Simulation summary

We ran harmonic transition-state theory on rev-vdW-DF2 on SiCl₂CH₂CHCH₂(ads) → SiClCH₂CHCH₂(ads) + Cl(ads) on Si-terminated RhSi(011) (MnP type, axes b < a < c) (remark: this method missed its lab check on barriers; no saddle, as the path falls straight to the products) and found that its log10 of the forward rate constant in s⁻¹ (200 °C) is 12.6, its log10 of the forward rate constant in s⁻¹ (300 °C) is 12.7, its log10 of the forward rate constant in s⁻¹ (400 °C) is 12.7 and its log10 of the backward rate constant in s⁻¹ (300 °C, per site at unit coverages) is 8.6. When the elementary step CH<sub>3</sub>CH(CH<sub>3</sub>)N* + * → CH<sub>3</sub>C(CH<sub>3</sub>)N* + H* on NiSi<sub>2</sub>(111) with Si termination is calculated with harmonic transition-state theory on r2SCAN+rVV10//rev-vdW-DF2 (remark: the same calculation in rev-vdW-DF2 missed its lab check on barriers), the log10 of the forward rate constant in s⁻¹ (200 °C) is 10.6, the log10 of the forward rate constant in s⁻¹ (300 °C) is 11.1, the log10 of the forward rate constant in s⁻¹ (400 °C) is 11.5 and the log10 of the backward rate constant in s⁻¹ (300 °C, per site at unit coverages) is 3.3. When cyclo[C(CHC)CCHCHCH]_ad + O_ad → cyclo[C(CHC)CCCHCH]_ad + OH_ad on the (111) surface of Ir is calculated with harmonic transition-state theory on r2SCAN+rVV10//rev-vdW-DF2 (remark: the same calculation in rev-vdW-DF2 missed its lab check on barriers), the log10 of the forward rate constant in s⁻¹ (200 °C, per site at unit coverages) is -2.7, the log10 of the forward rate constant in s⁻¹ (300 °C, per site at unit coverages) is 0.2, the log10 of the forward rate constant in s⁻¹ (400 °C, per site at unit coverages) is 2.3 and the log10 of the backward rate constant in s⁻¹ (300 °C, per site at unit coverages) is 6.2. When *CH<sub>2</sub>CCH<sub>2</sub> + *O → *CH<sub>2</sub>CCH + *OH on Ru(10-11) is calculated with harmonic transition-state theory on r2SCAN+rVV10//rev-vdW-DF2 (remark: the same calculation in rev-vdW-DF2 missed its lab check on barriers), the log10 of the forward rate constant in s⁻¹ (200 °C, per site at unit coverages) is 0.5, the log10 of the forward rate constant in s⁻¹ (300 °C, per site at unit coverages) is 2.7, the log10 of the forward rate constant in s⁻¹ (400 °C, per site at unit coverages) is 4.3 and the log10 of the backward rate constant in s⁻¹ (300 °C, per site at unit coverages) is 2.8. We ran harmonic transition-state theory on RPBE//rev-vdW-DF2 on the reaction Ti(NH2)(Cp)* → Ti(Cp)* + NH2* on N/Ti-terminated TiN(100) and found that its log10 of the forward rate constant in s⁻¹ (200 °C) is -3.2, its log10 of the forward rate constant in s⁻¹ (300 °C) is -0.3, its log10 of the forward rate constant in s⁻¹ (400 °C) is 1.7 and its log10 of the backward rate constant in s⁻¹ (300 °C, per site at unit coverages) is 8.8. When the reaction Rh(acac)(cod)* → Rh(CH3C(O)CHC(CH2)O)(cod)* + H* on Rh(211) (acac: acetylacetonate, cod: 1,5-cyclooctadiene) is calculated with harmonic transition-state theory on rev-vdW-DF2 (remark: this method missed its lab check on barriers), the log10 of the forward rate constant in s⁻¹ (200 °C) is 8.6, the log10 of the forward rate constant in s⁻¹ (300 °C) is 9.3, the log10 of the forward rate constant in s⁻¹ (400 °C) is 9.8, the log10 of the backward rate constant in s⁻¹ (300 °C, per site at unit coverages) is -1.5 and the log10 of the reaction probability per collision from the gas (300 °C) is 0.0. We ran harmonic transition-state theory on RPBE//rev-vdW-DF2 on the reaction Ru(C6H6)(chd)* → Ru(cyclo[CCHCHCHCHCH])(chd)* + H* on Al-terminated RuAl(100) (chd: 1,3-cyclohexadiene) (remark: the barrier may be too low, as DFT didn't follow the whole path; the reactant is unbound in this method, so this means little) and found that its log10 of the forward rate constant in s⁻¹ (200 °C) is 1.1, its log10 of the forward rate constant in s⁻¹ (300 °C) is 3.0 and its log10 of the forward rate constant in s⁻¹ (400 °C) is 4.4. We ran harmonic transition-state theory on RPBE//rev-vdW-DF2 on the surface reaction Mo(CH<sub>2</sub>CHCHCH<sub>2</sub>)_ads → Mo(CH<sub>2</sub>CHCHCH)_ads + H_ads on single-crystal Mo(110) and found that its log10 of the forward rate constant in s⁻¹ (200 °C) is 7.0, its log10 of the forward rate constant in s⁻¹ (300 °C) is 8.1, its log10 of the forward rate constant in s⁻¹ (400 °C) is 8.9 and its log10 of the backward rate constant in s⁻¹ (300 °C, per site at unit coverages) is 4.6. When the decomposition of chemisorbed or physisorbed CH<sub>3</sub>CH(CH<sub>2</sub>)NC(CH<sub>3</sub>)N to surface-bound CH<sub>3</sub>C(N)NCH(CH<sub>2</sub>)CH<sub>2</sub> and H on Al/Co-terminated CoAl(110) is calculated with harmonic transition-state theory on rev-vdW-DF2 (remark: this method missed its lab check on barriers), the log10 of the forward rate constant in s⁻¹ (200 °C) is 3.4, the log10 of the forward rate constant in s⁻¹ (300 °C) is 5.1, the log10 of the forward rate constant in s⁻¹ (400 °C) is 6.3 and the log10 of the backward rate constant in s⁻¹ (300 °C, per site at unit coverages) is 3.6. We ran harmonic transition-state theory on optB88-vdW//rev-vdW-DF2 on Al(C<sub>2</sub>H<sub>5</sub>)<sub>3</sub>I* → Al(C<sub>2</sub>H<sub>5</sub>)<sub>2</sub>I* + C<sub>2</sub>H<sub>5</sub>* on the Al-terminated γ-TiAl (110) surface (remark: the same calculation in rev-vdW-DF2 missed its lab check on barriers) and found that its log10 of the forward rate constant in s⁻¹ (200 °C) is 7.3, its log10 of the forward rate constant in s⁻¹ (300 °C) is 8.2, its log10 of the forward rate constant in s⁻¹ (400 °C) is 8.9 and its log10 of the backward rate constant in s⁻¹ (300 °C, per site at unit coverages) is 6.2. We ran harmonic transition-state theory on RPBE//rev-vdW-DF2 on the reaction SiN(C(CH3)(NCH3))(CH3)* → Me-amd* + Si* on Ni/Si-terminated NiSi(111) (Me-amd: N,N'-dimethylacetamidinate) (remark: the surface itself rearranges) and found that its log10 of the forward rate constant in s⁻¹ (200 °C) is 4.8, its log10 of the forward rate constant in s⁻¹ (300 °C) is 6.2, its log10 of the forward rate constant in s⁻¹ (400 °C) is 7.1 and its log10 of the backward rate constant in s⁻¹ (300 °C, per site at unit coverages) is 4.8. When the TaN(10-11) surface reaction Ta(NH)I<sub>2</sub>* → TaNI<sub>2</sub>* + H* (ε phase, N-terminated slab) is calculated with harmonic transition-state theory on rev-vdW-DF2 (remark: this method missed its lab check on barriers), the log10 of the forward rate constant in s⁻¹ (200 °C) is 3.4, the log10 of the forward rate constant in s⁻¹ (300 °C) is 5.1, the log10 of the forward rate constant in s⁻¹ (400 °C) is 6.3 and the log10 of the backward rate constant in s⁻¹ (300 °C, per site at unit coverages) is -1.2. We ran harmonic transition-state theory on RPBE//rev-vdW-DF2 on splitting of CH<sub>3</sub>OH* into co-products CH<sub>3</sub>* and OH* on the (110) face of tungsten (remark: a structure isn't fully relaxed) and found that its log10 of the forward rate constant in s⁻¹ (200 °C) is 2.7, its log10 of the forward rate constant in s⁻¹ (300 °C) is 4.6, its log10 of the forward rate constant in s⁻¹ (400 °C) is 5.9, its log10 of the backward rate constant in s⁻¹ (300 °C, per site at unit coverages) is -8.3 and its log10 of the reaction probability per collision from the gas (300 °C) is -9.2. When the reaction SiCl2F2* → SiClF2* + Cl* on Si-terminated Mo3Si(110) is calculated with harmonic transition-state theory on rev-vdW-DF2 (remark: this method missed its lab check on barriers; DFT didn't follow the whole path), the log10 of the forward rate constant in s⁻¹ (200 °C) is 8.6, the log10 of the forward rate constant in s⁻¹ (300 °C) is 9.2, the log10 of the forward rate constant in s⁻¹ (400 °C) is 9.6, the log10 of the backward rate constant in s⁻¹ (300 °C, per site at unit coverages) is 0.4 and the log10 of the reaction probability per collision from the gas (300 °C) is -4.2. When the surface reaction CCHCHCO_ads → CCHCHC_ads + O_ads on single-crystal Ni(111) is calculated with harmonic transition-state theory on RPBE//rev-vdW-DF2, the log10 of the forward rate constant in s⁻¹ (200 °C) is -0.1, the log10 of the forward rate constant in s⁻¹ (300 °C) is 2.1, the log10 of the forward rate constant in s⁻¹ (400 °C) is 3.7 and the log10 of the backward rate constant in s⁻¹ (300 °C, per site at unit coverages) is 2.7. We ran harmonic transition-state theory on RPBE//rev-vdW-DF2 on the reaction CH2CO* → CH2C* + O* on Si-terminated IrSi(011) (axes b < a < c) and found that its log10 of the forward rate constant in s⁻¹ (200 °C) is -1.7, its log10 of the forward rate constant in s⁻¹ (300 °C) is 0.9, its log10 of the forward rate constant in s⁻¹ (400 °C) is 2.7, its log10 of the backward rate constant in s⁻¹ (300 °C, per site at unit coverages) is 7.4 and its log10 of the reaction probability per collision from the gas (300 °C) is -7.4. When the reaction WO2Cl2* + Si* → WO2Cl* + SiCl* on Si-terminated tetragonal WSi2(112) is calculated with harmonic transition-state theory on rev-vdW-DF2 (remark: this method missed its lab check on barriers; the surface itself rearranges), the log10 of the forward rate constant in s⁻¹ (200 °C, per site at unit coverages) is 4.9, the log10 of the forward rate constant in s⁻¹ (300 °C, per site at unit coverages) is 6.3, the log10 of the forward rate constant in s⁻¹ (400 °C, per site at unit coverages) is 7.3 and the log10 of the backward rate constant in s⁻¹ (300 °C, per site at unit coverages) is 4.0. When the reaction step ScBr<sub>3</sub>* + Al(CH<sub>3</sub>CH(CH<sub>2</sub>)CH<sub>3</sub>)3* → ScBr<sub>2</sub>* + Al(CH<sub>3</sub>CH(CH<sub>2</sub>)CH<sub>3</sub>)3Br* on Al<sub>3</sub>Sc(111) with both Al and Sc in the terminating layer is calculated with harmonic transition-state theory on rev-vdW-DF2 (remark: this method missed its lab check on barriers; no saddle was found on the path), the log10 of the forward rate constant in s⁻¹ (200 °C, per site at unit coverages) is 0.9, the log10 of the forward rate constant in s⁻¹ (300 °C, per site at unit coverages) is 3.3, the log10 of the forward rate constant in s⁻¹ (400 °C, per site at unit coverages) is 5.0 and the log10 of the backward rate constant in s⁻¹ (300 °C, per site at unit coverages) is 12.1. We ran harmonic transition-state theory on optB88-vdW//rev-vdW-DF2 on the reaction TaI5* + SiCl3* → TaI4* + SiCl3I* on Si-terminated TaSi2(10-12) (remark: the same calculation in rev-vdW-DF2 missed its lab check on barriers; the barrier may be far too high, as the path may not begin at the reactant's lowest pose; only an estimate, as no saddle converged; further bonds break past the saddle) and found that its log10 of the forward rate constant in s⁻¹ (200 °C, per site at unit coverages) is 4.1, its log10 of the forward rate constant in s⁻¹ (300 °C, per site at unit coverages) is 5.6, its log10 of the forward rate constant in s⁻¹ (400 °C, per site at unit coverages) is 6.6 and its log10 of the backward rate constant in s⁻¹ (300 °C, per site at unit coverages) is 5.9. When the RuH<sub>2</sub>(PF<sub>3</sub>)<sub>3</sub>* → RuH(PF<sub>3</sub>)<sub>3</sub>* + H* step on ruthenium/silicon-terminated CsCl-type RuSi(110) is calculated with harmonic transition-state theory on optB88-vdW//rev-vdW-DF2 (remark: the same calculation in rev-vdW-DF2 missed its lab check on barriers), the log10 of the forward rate constant in s⁻¹ (200 °C) is 9.1, the log10 of the forward rate constant in s⁻¹ (300 °C) is 9.9, the log10 of the forward rate constant in s⁻¹ (400 °C) is 10.4 and the log10 of the backward rate constant in s⁻¹ (300 °C, per site at unit coverages) is 7.5. We ran harmonic transition-state theory on RPBE//rev-vdW-DF2 on Al(N(CH<sub>3</sub>)<sub>2</sub>)3 → Al(N(CH<sub>3</sub>)<sub>2</sub>)2 + N(CH<sub>3</sub>)<sub>2</sub> (all species adsorbed, RhAl(110), Al/Rh termination) and found that its log10 of the forward rate constant in s⁻¹ (200 °C) is 8.5, its log10 of the forward rate constant in s⁻¹ (300 °C) is 9.3, its log10 of the forward rate constant in s⁻¹ (400 °C) is 9.9, its log10 of the backward rate constant in s⁻¹ (300 °C, per site at unit coverages) is 10.3 and its log10 of the reaction probability per collision from the gas (300 °C) is -2.8. When the reaction AlH3I* + Cu* → AlH2I* + CuH* on Cu(111) is calculated with harmonic transition-state theory on r2SCAN+rVV10//rev-vdW-DF2 (remark: the same calculation in rev-vdW-DF2 missed its lab check on barriers; a bond is so stretched that an adsorbate may be little more than its pieces), the log10 of the forward rate constant in s⁻¹ (200 °C, per site at unit coverages) is 11.3, the log10 of the forward rate constant in s⁻¹ (300 °C, per site at unit coverages) is 11.6 and the log10 of the forward rate constant in s⁻¹ (400 °C, per site at unit coverages) is 11.9. We ran harmonic transition-state theory on rev-vdW-DF2 on the reaction Mo(cyclo[CCHCHCHCHCH])* → Mo* + cyclo[CCHCHCHCHCH]* on Si-terminated tetragonal MoSi2(112) (remark: this method missed its lab check on barriers; DFT didn't follow the whole path) and found that its log10 of the forward rate constant in s⁻¹ (200 °C) is -4.9, its log10 of the forward rate constant in s⁻¹ (300 °C) is -1.6, its log10 of the forward rate constant in s⁻¹ (400 °C) is 0.7 and its log10 of the backward rate constant in s⁻¹ (300 °C, per site at unit coverages) is 10.6. When *CH<sub>2</sub>NH → *CH<sub>2</sub> + *NH on the Si-terminated (110) facet of Mo<sub>5</sub>Si<sub>3</sub> is calculated with harmonic transition-state theory on optB88-vdW//rev-vdW-DF2 (remark: the same calculation in rev-vdW-DF2 missed its lab check on barriers; a much lower path may exist), the log10 of the forward rate constant in s⁻¹ (200 °C) is -4.0, the log10 of the forward rate constant in s⁻¹ (300 °C) is -0.9, the log10 of the forward rate constant in s⁻¹ (400 °C) is 1.3, the log10 of the backward rate constant in s⁻¹ (300 °C, per site at unit coverages) is -5.9 and the log10 of the reaction probability per collision from the gas (300 °C) is -0.4.